{"compound": "a-InZnO (In:Zn = 1:5)", "system": "O atom (bonded to 1 In and 2 Zn; to 1 In and 3 Zn without the defect; 3.56 Å from the defect) at an O vacancy holding two H (charge 0; as two H on metals; the missing O was bonded to 3 In; nearest metals In at 2.0 Å, In at 2.3 Å, In at 2.8 Å, Zn at 3.5 Å and Zn at 3.6 Å)", "method": "r2SCAN", "remark": "not checked against measurements; a learned potential made the glass; with the core hole its sign may differ", "initial-state oxygen 1s core-electron binding energy minus its mean value in the film without defects [eV]": -0.12, "initial-state O 1s core-level shift (CLS) from the same atom's binding energy in the pristine structure [eV]": -0.06}
{"compound": "Br adsorbed on clean Ir(111), coverage 11.8 nm⁻²", "system": "cell area 0.76 nm²", "method": "r2SCAN+rVV10", "remark": "a rebuilt layer, which a real surface needn't reach; from a provisional projection", "mean Br-Ir ICOHP for added Br bonded to 2 Ir [eV]": -2.16, "average covalent bond order ICOBI between Br and Ir for newly added Br bonded to 2 Ir": 0.36}
{"compound": "ZnO", "space_group": "P63mc", "system": "F on O's site at the prismatic stacking fault on (11-20), with a shift of 1/2[1-101], charge +1", "method": "HSE06 on r2SCAN geometries", "remark": "not checked against measurements", "segregation energy at the site closest to the fault plane (negative = bound) [eV]": -0.320}
{"compound": "α-quartz SiO2(0001) with 9.7 geminal silanols per nm²", "system": "ordered monolayer of the silanetriol C11H26O4Si (O-H* + R-Si(OH)3 → O-Si(OH)2R* + H2O, R = 11-hydroxyundecyl)", "method": "optB88-vdW on rev-vdW-DF2 geometries", "remark": "not checked against measurements; the silanes aren't cross-linked; a small difference, which magnifies errors; at one density or more, includes a rearrangement of the surface", "grafting energy per additional molecule between grafting densities of 3.25 and 4.87 nm⁻² (negative = favourable) [eV]": -2.0}
{"compound": "bare Cu(111)", "system": "Mo atom (in C5MoO5; bonded to 5 C, and to 2 Cu of the surface) of the adsorbed product of the step Mo(CO)6 → Mo(CO)5* + CO*, coverage 1.14 per nm²", "method": "RPBE ΔSCF on r2SCAN+rVV10 geometries", "remark": "not checked against measurements; the product may have lower forms; less sure for a transition metal in a compound", "Mo 3d5/2 core-level shift vs. Mo bonded to 6 C in gaseous molybdenum hexacarbonyl (adsorbate-free surface work function added) [eV]": -2.13}
{"compound": "disilicon dinitride oxide", "space_group": "Cmc2_1", "system": "hydrogen-nitrogen pair (H_{i}–N_{O}), charge +1, spin 1/2, about Cs symmetry, nucleus: Si with 4 N at 1.70 to 1.78 Å, 1.78 Å from the atom with the most spin, mean of 2 alike", "method": "r2SCAN on HSE06 geometries", "remark": "the isotropic part lacks core polarization", "isotropic part of the ²⁹Si hyperfine tensor [MHz]": 24.9, "silicon-29 dipolar hyperfine coupling constant (A∥ − A_iso)/2 [MHz]": -0.46}
{"compound": "HI adsorbed on the fluorinated α-Al2O3(0001) surface with a bridging F density of 15.3 nm⁻²", "system": "molecular adsorption, coverage 0.73 nm⁻²", "method": "r2SCAN+rVV10", "total Bader charge summed over the adsorbate atoms, net of nuclear charge [e]": 0.02, "shift in the local vacuum level above the surface upon adsorption [eV]": 0.13}
{"compound": "the gas-phase dissociative ionization e⁻ + TiF3(OH) → TiF3⁺ + OH + 2 e⁻", "method": "B2GP-PLYP-D3(BJ)//ωB97X-D3(BJ)", "remark": "not checked against measurements", "thermochemical reaction threshold ΔE(0 K) [eV]": 13.95}
{"compound": "gaseous NbF5(SMe2)", "method": "PBE0-D3(BJ)", "molecular dipole moment [D]": 4.63, "energy of the highest-lying occupied molecular orbital [eV]": -8.21, "theoretical HOMO/LUMO gap, ΔEH-L [eV]": 5.65, "zero-point correction [kJ/mol]": 234.2, "S°(298 K) [J/(mol K)]": 472, "harmonic ν̃ of the most intense IR band [1/cm]": 672}
{"compound": "clean (0001) surface of ruthenium", "system": "reaction TiCl4 → TiCl3* + Cl* at a full inhibitor layer of bis(dimethylamino)dimethylsilane (bound by SiMe2(NMe2)2 → SiC6H17N2* + ½ H2; 1.9 per nm²), 10 Pa gas pressure, 1.57 nm² cell", "method": "transition-state theory on rev-vdW-DF2//r2SCAN+rVV10", "remark": "not checked against measurements; from a constrained structure, not a true saddle; the adsorbed precursor is ionized, so this holds only at about one per cell; the inhibitors move aside, over an unknown barrier; the rate leaves out the wait in a deeper state, so may be far too fast; the top may be a constrained point on the way into the layer; with estimated vibrations", "base-10 logarithm of the unimolecular rate constant from the adsorbed state in s⁻¹ at 250 °C": 9.0}
{"compound": "4-formula-unit SrTiO3 perovskite supercell with 1 Hf substituted for Ti", "system": "fully strained epitaxial (001) film on SrRuO3, P4 phase", "method": "r2SCAN+rVV10", "remark": "not checked against measurements; functionals give different space groups; for one orientation of the dopants", "energy cost of straining the stress-free cell [meV per formula unit]": 1.3, "in-plane stress (σxx + σyy)/2 (tensile positive) [GPa]": -1.1, "biaxial misfit strain (+ tensile, − compressive) [%]": -0.91}
{"compound": "amorphous In-Ga-Zn oxide (In:Ga:Zn = 1:1:2)", "system": "O atom (bonded to 1 Ga and 2 Zn at 1.83 to 1.94 Å), defect-free, quenched sample 4", "method": "r2SCAN with semicore states", "remark": "such values missed their lab check; a learned potential made the glass", "C_Q (e²qQ/h) of ¹⁷O [MHz]": 4.91}